DFT results

Na3BSeS2 (C2/c, no. 15) was studied in r²SCAN, where its V/N equals 22 Å³ per atom.